B2 MnNi by r2SCAN meta-GGA → density 7.58 g/cm³, signed distance to the hull of all other phases (positive above) -66 meV per atom, cohesive energy (E_coh) 4.22 eV atom⁻¹, density of states at the Fermi level 0.50 per eV per atom